cleavage of a bond to I in SiIOCH(CH2N(CH3)2)(CH3)* forming SiOCH(CH2N(CH3)2)(CH3)* and I* on δ-Ni2Si(100) with Ni termination (lattice constants b < a < c) by optB88-vdW//rev-vdW-DF2 (remark: the same calculation in rev-vdW-DF2 missed its lab check; the saddle is mainly another motion than the bond's breaking) => activation barrier from the adsorbed reactant 0.15 eV
a free-standing (100) film of 6 cation layers cut from monoclinic (P21/c) ZrO2, with 1 H2O taken up on each face per 28 Å² cell by HSE06 on r2SCAN+rVV10 geometries (remark: not checked against measurements) => energy relative to the bulk monoclinic (P21/c) phase and free H2O at 0 K 201.9 meV per cation
amorphous gallium-zinc oxide (1:5 Ga:Zn), O atom (neighbours Ga at 1.84 Å (which has 3 O), Zn at 1.92 Å (4 O), Zn at 1.96 Å (4 O); 2.9 Å from the defect) at an O vacancy (charge +1; the missing O was bonded to 1 Ga and 2 Zn; nearest metals Ga at 1.8 Å, Zn at 1.9 Å, Zn at 2.6 Å, Zn at 2.8 Å and Zn at 2.9 Å) by r2SCAN (remark: not checked against measurements; a learned potential made the glass; this form is never the stable one in HSE06) => isotropic ¹⁷O hyperfine coupling -45.3 MHz, principal ¹⁷O hyperfine value (smallest in size) -33.3 MHz, principal ¹⁷O hyperfine value (middle in size) -33.6 MHz, principal ¹⁷O hyperfine value (largest in size) -69.1 MHz
the reaction CH3CHCH2* → CH3CHCH* + H* on Si-terminated Mo3Si(110) by rev-vdW-DF2 => C-H distance in the transition state (breaking bond) 1.42 Å, magnitude of the transition state's imaginary frequency (rigid slab) 743 cm-1, net Bader charge on the adsorbate in the transition state -0.97 e, zero-point correction to the forward barrier -0.13 eV
transition state for the gas-phase ligand-exchange reaction PtCl2(CO)2 + AlI3 → PtClI(CO)2 + AlClI2, singlet pathway by ωB97X-D3(BJ) => Al-Cl distance (forming bond) 2.23 Å, Al-Cl Mayer bond order (forming bond) 0.76
otherwise clean Ge(001)-2×1 under +1.5% in-plane strain, reaction SiH2* → SiH* + H* (decomposition of an adsorbed fragment; the group's H moves to a surface Ge atom that is two bonds from its site) bridging the two atoms of one dimer (Ge and Ge), 2.64 nm² supercell by r2SCAN+rVV10 => length of the new H-Ge bond in the product 1.54 Å
splitting of a free NiCl2 molecule into neutral NiCl and Cl fragments by r2SCAN-D4//ωB97X-D3(BJ) (remark: not checked against measurements) => bond dissociation energy at 0 K 4.28 eV
V_In in free-standing monolayer InSe by rev-vdW-DF2 (remark: not checked against measurements) => formation energy when neutral (from solid In) 2.44 eV, formation energy when neutral (In-rich) 2.44 eV, formation energy when neutral (Se-rich) 1.55 eV
SbH3/Cu(111), clean surface, 1.14 intact molecules per nm² by r2SCAN+rVV10 (remark: at best metastable, as a reacted form is lower in r2SCAN+rVV10) => shortest bond from adsorbate Sb to surface Cu 2.50 Å, largest change in Sb-H bond length on adsorption -0.007 Å
gas-phase reaction Al(CH3CH(CH2)CH3)Br2 → Al(CH3CHCH2)Br2 + CH3 by ωB97M(2)//PBE0-D3(BJ) (remark: not checked against measurements) => reaction enthalpy at 298 K 338.3 kJ/mol
In4AsP3 (P-43m), interstitial Si atom, ordered alloy by DD-RSH-CAM (remark: the guest may have taken a host atom's site; this charge state isn't settled) => distance from the Si atom to its nearest neighbour, P (charge +4) 2.27 Å
tetragonal BaTiO3 (P4mm), N on O's site, on the 2c site with 2 Ti neighbours at a mean 1.99 Å by DD-RSH-CAM (remark: the perfect host is probably unstable at 0 K; this method missed its lab check) => transition level above valence band (+2/-1) 2.16 eV, transition level below conduction band (+2/-1) 2.20 eV
Ir (Fm-3m), Ti-C pair (Ti on Ir's site and interstitial C), 108-site supercell, 2.14 Å apart, sharing 4 host neighbours, C beside 5 Ir by r2SCAN => shortest C-Ir distance 1.98 Å
bare, unpassivated (100) TiN, C atom (bonded to H, N and 2 C; one of 2 alike) of intact adsorbed SiH3(NiPr2), θ = 0.86 nm⁻² by r2SCAN+rVV10 => bond length C-H 1.09 Å, bond length C-N 1.49 Å, bond length C-C 1.53 Å, height above the adsorbate-free surface's top heavy atom 3.1 Å
AlRh (Pm-3m), isolated [110] nanowire with a diameter of 1.52 nm, made, 58 atoms per unit cell, composition Al29Rh29 by PBEsol on rescaled r2SCAN geometries (remark: not checked against measurements) => excess energy over the bulk crystal (0 K) 0.561 eV/atom, excess energy per nominal surface area (0 K) 2.60 J/m²
InGaZnO4 in a low-density amorphous state at 5.53 g/cm³, H atom (of a hydroxyl; nearest O at 0.974 and 1.94 Å; its O has In at 2.10 Å (which has 6 O), In at 2.23 Å (4 O)) at interstitial H (charge -1; as a hydroxyl; nearest metals In at 2.6 Å, In at 2.7 Å, In at 2.9 Å, Ga at 3.1 Å and In at 3.3 Å) by r2SCAN (remark: such values missed their lab check, which had only other elements; a learned potential made the glass; metals trap two of the electrons, and in HSE06 such forms are almost never as stable as charge +1) => quadrupole coupling C_Q of ²H 0.268 MHz, field-gradient asymmetry η 0.04